First-principles data

crystal, system, theory, remark, result
"Au_4 supported on CH3-passivated Si(111), every top-layer Si atom capped by a single CH3", lowest in energy among the flat-lying isomers, r2SCAN+rVV10, "the flat form may be barely stable, or a saddle", shortest Au-Au distance within the cluster 2.50 Å; shortest distance to a surface H atom 2.73 Å; net Bader charge on the cluster -0.15 e; net Hirshfeld spin moment on the cluster 0.2 μB; adhesion energy against the free cluster frozen in this shape (positive if bound) 0.77 eV
cluster of 6 Au atoms on the bare GaN(10-10) surface, most favorable stacked or standing-up configuration, r2SCAN+rVV10, -, shortest Au-Au distance within the cluster 2.54 Å; shortest distance to a surface N atom 2.07 Å; net Bader charge on the cluster -0.37 e; net Hirshfeld spin moment on the cluster 0.0 μB; adhesion energy against the free cluster frozen in this shape (positive if bound) 7.88 eV
3-atom gold cluster on an unsupported MoS2 monolayer with one out of 16 upper-layer S atoms missing, lowest in energy among the flat-lying isomers, r2SCAN+rVV10, the flat form isn't level, shortest Au-Au distance within the cluster 2.59 Å; shortest distance to a surface S atom 2.57 Å; net Bader charge on the cluster -0.15 e; net Hirshfeld spin moment on the cluster 0.1 μB; adhesion energy against the free cluster frozen in this shape (positive if bound) 4.15 eV
cluster of 5 Au atoms on the bare TiC(100) surface, lowest in energy among the flat-lying isomers, r2SCAN+rVV10, -, shortest Au-Au distance within the cluster 2.72 Å; shortest distance to a surface C atom 2.18 Å; net Bader charge on the cluster -0.74 e; net Hirshfeld spin moment on the cluster 0.0 μB; adhesion energy against the free cluster frozen in this shape (positive if bound) 6.93 eV
a 6-atom Au cluster on monolayer WS2, lowest flat-lying form, r2SCAN+rVV10, the flat form isn't level, shortest Au-Au distance within the cluster 2.64 Å; shortest distance to a surface S atom 2.45 Å; net Bader charge on the cluster -0.03 e; net Hirshfeld spin moment on the cluster 0.0 μB; adhesion energy against the free cluster frozen in this shape (positive if bound) 2.60 eV
a 6-atom Au cluster on Ag(111), lowest heaped or upright form, r2SCAN+rVV10, -, shortest Au-Au distance within the cluster 2.67 Å; shortest distance to a surface Ag atom 2.68 Å; net Bader charge on the cluster -0.97 e; net Hirshfeld spin moment on the cluster 0.0 μB; adhesion energy against the free cluster frozen in this shape (positive if bound) 8.54 eV
a 2-atom Au cluster on Al(111), lowest flat-lying form, r2SCAN+rVV10, -, shortest Au-Au distance within the cluster 2.81 Å; shortest distance to a surface Al atom 2.49 Å; net Hirshfeld spin moment on the cluster 0.0 μB; adhesion energy against the free cluster frozen in this shape (positive if bound) 5.56 eV
4-atom Au cluster on the Mo(110) surface, most favorable stacked or standing-up configuration, r2SCAN+rVV10, -, shortest Au-Au distance within the cluster 2.70 Å; shortest distance to a surface Mo atom 2.69 Å; net Bader charge on the cluster -1.68 e; net Hirshfeld spin moment on the cluster 0.0 μB; adhesion energy against the free cluster frozen in this shape (positive if bound) 10.65 eV
"a 3-atom Au cluster on bare cubic TaN(100), distorted", lowest flat-lying form, GGA-PBEsol, "a soft, vacancy-free slab, unlike the real crystal", shortest Au-Au distance within the cluster 2.80 Å; shortest distance to a surface Ta atom 2.62 Å; net Bader charge on the cluster -1.31 e; net Hirshfeld spin moment on the cluster 0.0 μB; adhesion energy against the free cluster frozen in this shape (positive if bound) 6.07 eV
Au_4 on bare Ge(100)-p(2×2) with tilted (buckled) dimers, lowest in energy among the flat-lying isomers, r2SCAN+rVV10, the flat form isn't level, shortest Au-Au distance within the cluster 2.62 Å; shortest distance to a surface Ge atom 2.41 Å; net Bader charge on the cluster -0.93 e; net Hirshfeld spin moment on the cluster 0.0 μB; adhesion energy against the free cluster frozen in this shape (positive if bound) 6.78 eV
3-atom gold nucleus on the clean α-Al2O3(0001) surface, lowest in energy among the flat-lying isomers, r2SCAN+rVV10, the flat form isn't level, shortest Au-Au distance within the cluster 2.56 Å; shortest distance to a surface O atom 2.24 Å; net Bader charge on the cluster -0.31 e; net Hirshfeld spin moment on the cluster 0.7 μB; adhesion energy against the free cluster frozen in this shape (positive if bound) 3.24 eV
a 2-atom Au cluster on α-cristobalite SiO2(101) with 4.9 single silanols per nm², lowest flat-lying form, r2SCAN+rVV10, may include a change of the surface itself; the flat form isn't level, shortest Au-Au distance within the cluster 2.48 Å; shortest distance to a surface O atom 2.21 Å; net Bader charge on the cluster -0.03 e; net Hirshfeld spin moment on the cluster 0.0 μB; adhesion energy against the free cluster frozen in this shape (positive if bound) 1.21 eV
"a 6-atom Au cluster on TiN(111), with a full layer of NH in the places of the next N", lowest flat-lying form, r2SCAN+rVV10, an idealized termination, shortest Au-Au distance within the cluster 2.63 Å; shortest distance to a surface H atom 2.36 Å; net Bader charge on the cluster -0.49 e; net Hirshfeld spin moment on the cluster 0.0 μB; adhesion energy against the free cluster frozen in this shape (positive if bound) 2.20 eV
3-atom Au cluster on the Ru(0001) surface, lowest in energy among the flat-lying isomers, r2SCAN+rVV10, the program warned about an electronic state, shortest Au-Au distance within the cluster 2.74 Å; shortest distance to a surface Ru atom 2.68 Å; net Bader charge on the cluster -0.71 e; net Hirshfeld spin moment on the cluster 0.0 μB; adhesion energy against the free cluster frozen in this shape (positive if bound) 8.07 eV
cluster of 2 Au atoms on the bare ZrN(100) surface, most favorable stacked or standing-up configuration, r2SCAN+rVV10, the program warned about an electronic state, shortest Au-Au distance within the cluster 2.48 Å; shortest distance to a surface N atom 2.07 Å; net Bader charge on the cluster -0.59 e; net Hirshfeld spin moment on the cluster 0.0 μB; adhesion energy against the free cluster frozen in this shape (positive if bound) 2.93 eV
a 5-atom Au cluster on monolayer WSe2, lowest flat-lying form, r2SCAN+rVV10, the program warned about an electronic state; the flat form isn't level, shortest Au-Au distance within the cluster 2.62 Å; shortest distance to a surface Se atom 2.60 Å; net Bader charge on the cluster -0.19 e; net Hirshfeld spin moment on the cluster 0.8 μB; adhesion energy against the free cluster frozen in this shape (positive if bound) 2.24 eV
a 4-atom Au cluster on bare MgO(100), lowest flat-lying form, r2SCAN+rVV10, the flat form isn't level, shortest Au-Au distance within the cluster 2.54 Å; shortest distance to a surface O atom 2.30 Å; net Bader charge on the cluster -0.55 e; net Hirshfeld spin moment on the cluster 0.0 μB; adhesion energy against the free cluster frozen in this shape (positive if bound) 2.73 eV
6-atom Au cluster on the Ti(0001) surface, most favorable stacked or standing-up configuration, GGA-PBEsol, the program warned about an electronic state; the slab's magnetism may be an artefact, shortest Au-Au distance within the cluster 2.77 Å; shortest distance to a surface Ti atom 2.55 Å; net Hirshfeld spin moment on the cluster 0.0 μB; adhesion energy against the free cluster frozen in this shape (positive if bound) 17.21 eV